We ran r2SCAN+U on YScCr2O6 (R3) and found that its bulk modulus is 181 GPa.
We ran r2SCAN on As4 Cr1 V2 (C2/m, monoclinic) and found that its electrons per atom (filled shells, As 4p) is 3.6 and its band centre from the Fermi level (filled shells, As 4p) is -3.24 eV.